Relaxed structures from a DFT study of amorphous Ru35Ta65; melt-quenched

They can include metastable forms, forms that only their symmetry keeps from distorting, and reference structures, such as a clean host or a free molecule. Many lattices were held, and may come from another functional. Learned potentials proposed many of the starting structures, and made any amorphous part.

A cell of the glass (49 Ru and 91 Ta atoms), relaxed in PBEsol with its volume free:
140
Lattice="13.2183 0 0 0 13.2183 0 0 0 13.2183" pbc="T T T"
Ta 1.826 9.318 0.108
Ru 9.22 11.003 0.085
Ru 6.247 11.866 0.096
Ta 2.967 0.997 0.25
Ta 0.266 4.184 0.282
Ta 10.768 5.101 0.406
Ru 6.534 5.196 0.402
Ta 6.844 1.022 0.582
Ru 2.805 4.126 0.63
Ru 3.271 7.191 0.599
Ta 11.2 12.614 0.655
Ta 11.424 2.347 0.802
Ta 12.824 7.407 0.772
Ta 5.898 7.524 1.067
Ta 0.414 0.738 1.748
Ta 8.466 8.61 1.8
Ru 6.535 10.136 1.85
Ta 2.226 11.78 1.923
Ru 4.606 2.243 1.992
Ta 4.13 9.702 1.972
Ta 10.731 9.734 1.958
Ru 10.459 6.911 2.066
Ta 13.068 10.714 2.062
Ta 8.194 12.126 2.066
Ta 4.83 12.819 2.112
Ta 9.214 1.491 2.241
Ta 4.493 4.935 2.188
Ta 6.956 3.406 2.289
Ta 1.644 6.083 2.416
Ru 9.843 3.879 2.546
Ru 12.445 5.025 2.579
Ru 1.761 8.763 2.619
Ta 8.004 6.052 2.753
Ta 1.94 3.184 2.934
Ru 11.319 0.133 3.093
Ru 3.948 7.186 3.236
Ru 2.706 0.918 3.413
Ta 6.864 0.963 3.684
Ta 12.357 2.576 3.653
Ta 12.576 7.872 3.665
Ta 6.244 8.21 3.957
Ru 3.318 11.7 4.112
Ta 5.945 11.211 4.164
Ta 0.404 13.004 4.347
Ta 10.593 5.378 4.431
Ta 8.468 10.012 4.384
Ta 11.456 10.917 4.42
Ru 10.094 8.175 4.502
Ta 4.943 3.001 4.573
Ru 7.868 3.904 4.606
Ru 3.071 5.015 4.643
Ta 5.837 5.475 4.626
Ta 9.106 12.826 4.577
Ru 3.729 9.311 4.683
Ta 1.02 10.215 4.651
Ta 0.564 4.861 4.878
Ta 10.009 2.365 5.037
Ru 1.559 7.441 5
Ta 4.647 0.395 5.295
Ta 8.249 6.382 5.641
Ru 11.376 0.175 5.941
Ta 2.348 2.222 5.923
Ta 4.092 7.26 6.013
Ru 7.31 1.81 6.067
Ru 13.131 1.966 6.107
Ru 2.131 12.835 6.154
Ru 11.851 4.169 6.323
Ta 11.953 8.914 6.326
Ta 7.013 12.41 6.439
Ta 6.494 9.654 6.595
Ta 4.067 11.063 6.597
Ta 9.846 11.128 6.631
Ru 10.495 6.524 6.833
Ru 9.262 4.075 6.937
Ta 12.961 11.482 6.899
Ta 13.069 6.578 7.071
Ru 6.364 7.028 7.072
Ta 1.884 9.104 7.105
Ru 4.971 2.248 7.224
Ta 3.746 4.481 7.198
Ta 6.633 4.247 7.277
Ta 9.213 0.718 7.35
Ta 8.946 8.683 7.414
Ru 2.381 6.569 7.706
Ta 0.85 3.984 7.824
Ru 4.313 8.735 8.218
Ta 3.746 0.278 8.252
Ta 0.615 0.813 8.296
Ta 11.398 2.18 8.386
Ru 1.776 11.494 8.417
Ru 5.817 11.828 8.642
Ru 11.155 12.669 8.584
Ta 8.336 6.246 8.733
Ru 10.92 9.987 8.718
Ru 0.252 8.998 8.845
Ta 6.769 0.94 8.853
Ta 11.224 4.827 8.896
Ta 8.372 11.375 8.928
Ru 2.68 2.393 8.985
Ta 8.73 3.211 9.157
Ta 5.103 6.223 9.16
Ta 11.125 7.548 9.193
Ta 6.596 8.853 9.358
Ru 0.418 6.223 9.569
Ta 3.75 10.847 9.749
Ta 5.039 3.255 9.753
Ru 2.76 5.015 9.895
Ta 12.884 11.392 9.934
Ru 9.438 0.772 10.025
Ta 2.592 7.838 10.058
Ru 9.051 8.589 10.296
Ta 0.181 3.203 10.376
Ta 1.964 0.155 10.678
Ta 7.08 4.643 10.93
Ta 11.97 0.595 10.964
Ru 9.593 5.64 10.952
Ru 1.695 10.302 11.021
Ru 5.831 10.772 11.04
Ta 10.221 11.067 11.008
Ta 4.791 0.587 11.138
Ru 7.345 2.059 11.231
Ru 6.697 7.097 11.232
Ta 10.708 3.102 11.301
Ta 13.079 8.438 11.309
Ta 7.701 12.635 11.39
Ta 2.708 3.028 11.544
Ta 12.133 5.792 11.476
Ta 4.398 5.579 11.888
Ta 4.552 8.66 11.959
Ta 1.565 6.181 12.157
Ta 7.537 9.409 12.307
Ta 10.474 8.273 12.528
Ru 0.344 1.681 12.593
Ru 9.531 0.856 12.706
Ru 12.109 10.337 12.712
Ta 3.699 11.559 12.71
Ta 5.267 3.029 12.792
Ta 0.773 12.13 12.82
Ta 8.46 6.594 13.051
Ta 8.559 3.398 13.157

A cell of the glass (49 Ru and 91 Ta atoms), relaxed in PBEsol with its volume free:
140
Lattice="13.2068 0 0 0 13.2068 0 0 0 13.2068" pbc="T T T"
Ru 4.13 9.979 0.159
Ta 6.682 11.799 0.32
Ru 6.858 1.354 0.405
Ta 7.537 4.502 0.747
Ta 2.976 3.32 0.788
Ru 10.291 3.132 0.859
Ru 11.255 12.096 0.865
Ta 2.63 11.6 1.188
Ru 11.812 5.376 1.344
Ta 0.094 2.862 1.383
Ru 7.77 7.108 1.441
Ta 10.414 7.942 1.513
Ru 0.164 0.072 1.639
Ru 4.909 4.991 1.583
Ta 0.066 7.518 1.602
Ru 4.574 0.083 1.745
Ru 2.543 6.22 1.687
Ta 5.242 7.659 1.859
Ta 7.879 9.594 2.037
Ta 0.002 10.283 2.116
Ru 8.668 12.545 2.082
Ta 5.403 2.532 2.305
Ta 2.68 8.931 2.261
Ta 11.045 0.91 2.438
Ta 8.388 2.258 2.366
Ta 5.321 10.364 2.626
Ta 9.275 5.347 2.692
Ta 2.516 1.151 2.754
Ta 10.404 10.711 2.797
Ta 0.758 4.873 3.225
Ta 11.253 3.535 3.31
Ru 3.004 3.603 3.321
Ta 6.497 12.837 3.259
Ru 1.375 12.122 3.402
Ta 6.585 4.959 3.54
Ta 11.476 6.414 3.882
Ru 9.375 8.292 3.895
Ta 3.856 6.192 3.962
Ta 1.161 7.492 4.043
Ta 6.641 8.041 4.047
Ta 0.188 1.756 4.081
Ru 12.097 8.874 4.142
Ta 3.752 11.799 4.266
Ru 4.009 8.896 4.542
Ru 7.932 10.676 4.466
Ta 12.191 12.391 4.499
Ru 4.428 1.218 4.562
Ta 9.227 12.936 4.599
Ta 6.772 2.169 4.724
Ru 8.827 3.372 4.678
Ta 1.225 10.123 4.819
Ru 10.808 1.712 5.197
Ru 4.791 3.97 5.238
Ru 8.506 6.145 5.175
Ru 12.638 3.81 5.524
Ru 2.072 4.996 5.58
Ta 10.517 10.331 5.636
Ta 2.579 2.319 5.829
Ru 5.652 6.609 5.838
Ru 1.864 12.932 5.79
Ta 5.719 10.519 5.872
Ru 6.538 12.953 5.871
Ta 10.375 4.699 6.142
Ta 12.973 6.313 6.169
Ta 2.604 7.545 6.345
Ta 7.985 8.563 6.368
Ta 7.118 4.506 6.565
Ta 10.539 7.588 6.577
Ru 12.99 1.294 6.682
Ta 2.963 10.364 6.823
Ta 8.421 1.41 6.926
Ta 13.148 8.967 6.9
Ta 10.761 12.919 6.927
Ta 4.125 12.985 7.019
Ta 8.388 11.444 7.179
Ta 0.052 11.645 7.155
Ta 5.543 2.222 7.337
Ta 3.873 5.043 7.393
Ta 0.902 3.667 7.578
Ta 4.881 8.214 7.658
Ta 10.863 2.471 7.937
Ru 9.15 5.438 8.205
Ru 1.22 6.365 8.216
Ta 1.655 0.969 8.325
Ru 6.544 6.242 8.492
Ru 6.97 9.588 8.451
Ta 10.686 10.354 8.511
Ru 3.558 2.654 8.625
Ta 11.975 5.026 8.677
Ta 6.559 12.787 8.718
Ta 4.593 10.682 8.939
Ru 1.882 11.664 8.877
Ta 7.9 3.218 8.982
Ta 2.05 8.897 9.019
Ta 12.209 7.746 9.13
Ru 12.136 12.953 9.11
Ta 8.863 7.855 9.156
Ta 9.282 13.141 9.263
Ru 3.698 6.639 9.443
Ta 3.927 0.045 9.818
Ta 12.84 2.483 9.857
Ta 1.963 4.504 9.924
Ta 5.191 4.541 9.913
Ru 10.138 3.784 10.119
Ta 13.111 10.159 10.294
Ta 6.142 7.8 10.443
Ta 6.17 1.77 10.457
Ru 10.435 6.334 10.481
Ta 8.106 10.495 10.51
Ru 10.445 9.19 10.773
Ta 0.783 13.203 10.799
Ru 10.649 1.331 10.893
Ta 7.858 5.352 10.9
Ta 1.338 7.136 10.925
Ru 3.912 8.985 10.857
Ta 3.403 2.423 11.156
Ru 5.557 11.169 11.22
Ta 11.036 11.838 11.262
Ru 7.711 12.967 11.335
Ta 2.715 11.204 11.389
Ta 8.683 2.822 11.994
Ru 1.008 3.01 11.958
Ta 11.744 4.22 12.027
Ru 3.332 5.006 12.009
Ta 12 7.296 12.243
Ta 8.715 7.837 12.183
Ta 4.755 0.275 12.44
Ru 6.027 6.228 12.534
Ta 5.611 3.402 12.596
Ta 12.164 1.177 12.725
Ta 3.662 7.398 12.772
Ta 1.343 9.237 12.785
Ru 0.297 11.708 12.76
Ta 6.403 9.097 12.86
Ta 1.996 0.778 13.134
Ru 9.741 5.667 13.06
Ta 9.278 10.573 13.104
Ta 9.384 0.441 13.154
Ta 0.916 5.385 13.159
Ru 11.793 9.648 13.166

A cell of the glass (49 Ru and 91 Ta atoms), relaxed in PBEsol with its volume free:
140
Lattice="13.2057 0 0 0 13.2057 0 0 0 13.2057" pbc="T T T"
Ta 8.219 7.53 0.144
Ta 12.467 12.964 0.06
Ru 5.817 11.48 0.325
Ta 12.185 3.063 0.839
Ru 10.505 8.842 0.832
Ru 9.472 3.554 0.923
Ta 5.438 0.761 1.046
Ta 10.061 0.946 1.091
Ta 10.443 6.107 1.098
Ta 3.498 10.036 1.084
Ta 12.809 10.145 1.054
Ta 10.092 11.461 1.11
Ru 13.004 5.608 1.186
Ru 7.998 9.998 1.233
Ru 1.679 3.781 1.263
Ta 3.737 5.577 1.451
Ta 1.585 12.21 1.49
Ta 7.144 4.886 1.605
Ta 1.571 7.873 1.722
Ta 5.96 7.518 1.796
Ru 3.084 1.329 1.857
Ru 5.379 3.162 2.332
Ru 7.396 12.585 2.444
Ta 0.655 1.568 2.541
Ta 5.893 10.111 2.541
Ta 7.791 1.843 2.558
Ru 4.138 12.141 2.566
Ta 8.864 8.006 2.847
Ta 12.308 7.608 2.852
Ta 12.351 12.521 2.877
Ru 3.749 7.943 3.014
Ru 11.148 2.101 3.236
Ta 9.512 4.25 3.254
Ta 13.067 4.372 3.331
Ta 3.024 3.432 3.419
Ta 10.933 10.077 3.525
Ta 0.735 10.152 3.533
Ta 9.795 12.831 3.762
Ta 5.058 0.914 3.897
Ru 2.234 5.699 3.905
Ru 7.483 6.17 3.931
Ta 5.025 5.702 3.978
Ta 8.234 10.581 4.109
Ru 10.402 6.408 4.175
Ta 3.719 10.188 4.322
Ta 1.937 12.606 4.29
Ta 6.394 3.299 4.71
Ta 1.482 8 4.767
Ta 6.221 8.541 4.768
Ru 5.927 11.668 4.793
Ru 8.924 2.424 4.894
Ru 2.713 1.633 5.123
Ru 12.844 6.132 5.139
Ta 7.562 0.388 5.39
Ta 0.077 1.373 5.401
Ta 11.384 3.737 5.497
Ta 12.627 11.735 5.483
Ru 10.843 0.726 5.702
Ta 8.716 8.187 5.673
Ta 12.275 8.914 5.742
Ru 0.983 3.788 5.762
Ta 8.533 4.897 5.888
Ta 3.868 7.662 5.966
Ta 3.69 4.182 6.137
Ru 5.951 5.611 6.445
Ta 1.897 10.358 6.391
Ta 3.938 12.627 6.365
Ru 5.087 1.801 6.545
Ta 10.225 10.741 6.503
Ru 1.885 6.075 6.58
Ta 10.654 6.762 6.719
Ru 4.978 10.177 6.79
Ta 7.538 10.47 6.863
Ta 9.476 1.978 7.509
Ta 2.402 2.063 7.662
Ru 12.6 2.487 7.678
Ru 10.295 4.341 7.71
Ta 12.73 5.471 7.691
Ta 1.36 12.788 7.749
Ru 9.133 12.754 7.712
Ta 6.888 3.064 7.81
Ta 6.201 7.846 7.751
Ta 0.972 8.043 7.865
Ru 12.837 10.619 7.87
Ta 6.429 12.692 7.864
Ta 11.785 13.123 7.898
Ru 8.272 6.206 8.085
Ta 3.644 6.294 8.367
Ru 4.508 3.816 8.575
Ru 11.55 8.256 8.556
Ta 9.02 8.76 8.608
Ta 3.572 9.101 8.595
Ru 4.008 11.689 8.808
Ta 1.508 4.398 9.036
Ta 4.845 1.13 9.096
Ta 6.263 5.554 9.46
Ta 6.259 10.004 9.512
Ru 1.692 10.748 9.534
Ta 10.615 10.816 9.484
Ta 10.29 6.099 9.594
Ru 10.544 1.257 9.688
Ru 8.754 3.596 9.727
Ta 11.817 3.614 9.832
Ta 0.533 1.494 9.921
Ru 8.18 11.735 9.908
Ta 7.634 1.07 10.09
Ru 12.868 6.409 10.244
Ru 12.587 12.349 10.269
Ru 4.913 7.732 10.405
Ta 12.958 9.338 10.416
Ru 2.584 0 10.476
Ta 1.953 7.518 10.492
Ta 3.05 2.637 10.575
Ta 7.665 7.649 10.666
Ta 6.094 3.339 10.908
Ta 5.686 12.18 10.983
Ta 3.68 5.261 11.061
Ta 3.6 10.308 11.306
Ta 10.374 7.938 11.457
Ta 10.169 12.779 11.591
Ru 4.977 1.175 11.769
Ta 9.438 2.408 11.845
Ta 0.856 3.96 11.846
Ru 12.065 1.861 11.861
Ta 8.503 5.179 11.89
Ta 8.593 10.214 11.861
Ta 11.251 4.888 12.083
Ru 11.492 10.504 12.133
Ru 1.114 11.605 12.121
Ta 5.96 5.992 12.467
Ru 1.47 9.134 12.473
Ta 6.022 9.176 12.528
Ta 1.677 1.344 12.795
Ta 12.712 7.531 12.796
Ta 3.804 7.728 12.83
Ru 1.848 6.153 12.858
Ta 7.79 13.124 12.896
Ru 3.482 12.503 12.962
Ru 7.006 2.674 13.156
Ta 4.045 3.281 13.166
